Calculated properties

compound  symmetry  system  functional  remark  ΔE$_{sub}$ [eV]
Ga3AsSb2  P3m1  Se substituting for Sb (site 2 of 2), 1 in 8  WC  doubtful: it includes the strain energy of another functional's geometry  -0.22
Mo$_4$Se$_4$TeS$_3$  Cm  Sb replacing Se (Sb$_{\mathrm{Se}}$) (site 1 of 4), substituted fraction x = 1/8  PBE+D3(BJ)  -  1.92
ZrHfN$_2$  P$\bar{3}$m1  Sc replacing Zr (Sc$_{\mathrm{Zr}}$), substituted fraction x = 1/8  LAK  doubtful: it includes the strain energy of another functional's geometry  -0.22
ZrHfSe$_3$S$_3$  Pm  As replacing S (As$_{\mathrm{S}}$) (site 3 of 3), substituted fraction x = 1/12  PBE  doubtful: it includes the strain energy of another functional's geometry  2.34
elpasolite YNaRb$_2$F$_6$  Fm$\bar{3}$m  Sc replacing Y (Sc$_{\mathrm{Y}}$), substituted fraction x = 1/4  PBE  -  0.20
AlInN$_2$  P3m1  Ga replacing Al (Ga$_{\mathrm{Al}}$), substituted fraction x = 1/9  LDA  -  1.72
Pb$_2$Ni$_3$S$_2$  R$\bar{3}$m  In replacing Pb (In$_{\mathrm{Pb}}$) (8-fold site), substituted fraction x = 1/8  PBEsol  -  -0.32
Ge$_2$Sb$_4$SeTe$_7$  P1  Sn replacing Sb (Sn$_{\mathrm{Sb}}$) (site 3 of 4), substituted fraction x = 1/8  r2SCAN+rVV10  -  -0.34
Pb$_3$S$_2$Se  P$\bar{3}$m1  Sb replacing Pb (Sb$_{\mathrm{Pb}}$) (next to 6 S), substituted fraction x = 1/12  PBEsol  -  1.18
GaAl$_3$O$_6$  R3  Hg replacing Ga (Hg$_{\mathrm{Ga}}$), substituted fraction x = 1/4  PBEsol+D3(BJ)  doubtful: it includes the strain energy of another functional's geometry  6.53
α-tantalum hemicarbide  P$\bar{3}$m1  N replacing C (N$_{\mathrm{C}}$), substituted fraction x = 1/9  MACE-MPA-0 (machine-learned potential)  -  -0.46
MoReS$_2$Te$_2$  P3m1  Bi replacing Te (Bi$_{\mathrm{Te}}$) (next to 3 Re), substituted fraction x = 1/8  PBE+D3(BJ)  -  -0.12
Pt3S2Se4  P-3m1  In substituting for Pt (next to 6 Se), 1 in 12  PBE  doubtful: it includes the strain energy of another functional's geometry  0.05
Al$_2$NbTi$_3$C$_2$  P3m1  S replacing C (S$_{\mathrm{C}}$) (next to 3 Nb and 3 Ti), substituted fraction x = 1/8  PBE  -  0.75
tetragonal PbTiO3  P4mm  In substituting for Ti, 1 in 6  PET-OMAD-S (machine-learned potential)  doubtful: it relaxed to a cell whose proportions differ from the given one's by over 8%  5.91
Ga$_2$InSbAs$_2$  P3m1  Zn replacing Ga (Zn$_{\mathrm{Ga}}$) (next to 1 As and 3 Sb), substituted fraction x = 1/8  LDA  doubtful  0.35
MoSi2-type CuHf$_2$  -  Zr replacing Hf (Zr$_{\mathrm{Hf}}$), substituted fraction x = 1/18  PBE  -  0.02
Al$_4$CuRu  R$\bar{3}$m  Ge replacing Al (Ge$_{\mathrm{Al}}$) (4-fold site), substituted fraction x = 1/16  PBEsol  -  -0.03
In2GaAlAs4  R3m  Pb_Ga defect, 1 out of 4  LDA  doubtful: it includes the strain energy of another functional's geometry  1.22
Sn2S3Se  Ima2  As substituting for Se, 1 in 4  PBEsol  doubtful  1.62
Bi$_3$SbTe$_6$  -  Sn replacing Bi (Sn$_{\mathrm{Bi}}$) (site 2 of 3) in a sheet, substituted fraction x = 1/6  MACE-MPA-0 (machine-learned potential)  -  0.06
Ge11Si3  Cm  Al substituting for Si (site 2 of 3), 1 in 9  PBE  doubtful  0.14
Cu$_2$Ti$_4$O  F$\bar{4}$3m  Li replacing Cu (Li$_{\mathrm{Cu}}$) (6-fold site), substituted fraction x = 1/8  PW91  doubtful: it includes the strain energy of another functional's geometry  0.71
TiMoS4  P-6m2  I substituting for S (next to 3 Mo), 1 in 16  r2SCAN+rVV10  doubtful: it includes the strain energy of another functional's geometry  1.36
MoWS$_4$  P$\bar{3}$m1  Br replacing S (Br$_{\mathrm{S}}$) (site 3 of 4), substituted fraction x = 1/32  LDA  doubtful: it includes the strain energy of another functional's geometry  1.76
HfZrSi2O8  I-4  F substituting for O (site 1 of 2), 1 in 16  r2SCAN  doubtful: it includes the strain energy of another functional's geometry  2.17
Zr$_2$CeCaO$_7$  Imma  La replacing Zr (La$_{\mathrm{Zr}}$) (site 2 of 2), substituted fraction x = 1/8  PBE  -  2.72
GeSi$_2$N$_4$  Imma  S replacing N (S$_{\mathrm{N}}$) (next to 1 Ge and 3 Si), substituted fraction x = 1/16  r2SCAN  -  4.22
TaNb$_2$TiC$_4$  P2/m  Sc replacing Ta (Sc$_{\mathrm{Ta}}$), substituted fraction x = 1/4  PET-OMat-S (machine-learned potential)  -  -0.28
TaWS4  -  Nb substituting for Ta in a sheet, 1 in 6  PBE  doubtful: it includes the strain energy of another functional's geometry  0.07
B20 ruthenium monosilicide  -  As replacing Si (As$_{\mathrm{Si}}$), substituted fraction x = 1/16  revTPSS  doubtful: it includes the strain energy of another functional's geometry  1.45
In2GaN3  P3m1  Hg substituting for Ga (site 1 of 2), 1 in 6  PET-OMat-S (machine-learned potential)  -  3.24